Simulation summary

When Ni2PdHfGe2 [P4mm] is calculated with PET-OMat-S (machine-learned potential), the bulk elastic modulus is 152 GPa.
When Sn2Ge3C [Imm2] is calculated with DFT (PBEsol), the bulk elastic modulus is 70 GPa.